DFT results

[HSE06@PBE] lithium carbide LiC (space group Immm), (010) face, 7.2 Å thick film: theoretical smallest valence-to-conduction band gap at the same k-point = 4.042 eV
[PBE] Cd2MnS3 (space group Imm2), (010) surface, 18.1 Å film: net spin moment = 0.8 Bohr magnetons per atom
[PBE+D3(BJ)] W₂S₃Se (space group Pm): unit cell dimension a = 5.517 Å, unit-cell parameter b = 3.188 Å, c-axis lattice parameter = 6.403 Å, mass per unit volume = 8.351 g/cm³, avg. NN distance r_NN = 2.428 Å, angle β between the conventional lattice vectors a and c = 106.6 degrees
[PET-OMat-S (machine-learned potential)] Zn5S4Se (space group R3m), (11-20) surface, 5.7 Å film: surface energy per unit area = 0.4 J/m²
[PET-MAD-S 1.6 (machine-learned potential)] Al2AsSb (space group P3m1): volume = 26 Å^3/atom
[PBEsol] magnesium scandium platinum silicide MgScPtSi (space group P6₃mc), (101̄0) face, 7.5 Å thick film: D(E) averaged from about 0.2 eV below to about 0.2 eV above E_F = 0.447 states/eV per atom
[PBE] WGeSi (space group Cmmm), (010) face, 16.2 Å thick film: D(E) averaged from about 0.2 eV below to about 0.2 eV above E_F = 0.402 states/eV per atom
[MACE-MPA-0 (machine-learned potential)] Zn₅In intermetallic (space group R32), substitutional Ga impurity at the Zn site (9-fold site), site fraction 1/20: substitutional energy = 0.1 eV
[PBE] tin germanide SnGe (space group Iba2) (remark: doubtful: it includes the strain energy of another functional's geometry): enthalpy of mixing ΔH_mix with respect to pure Ia3̄ tin and Ia3̄ germanium = 22.15 meV per atom
[LDA] CsKNaAlH₆ (space group F4̄3m): bulk modulus = 35 GPa
[PBE] scandium indium nitride Sc₂InN₃ (space group P3̄m1), substitutional Cd impurity at the In site, site fraction 1/6: unit cell dimension a = 3.244 Å, c-axis lattice parameter = 15.82 Å, average distance from the impurity site to the 6 nearest atoms = 2.408 Å, relative change in volume per atom = 0.373 %
[PBEsol] TaWMo intermetallic (space group Amm2): volume = 16 Å^3/atom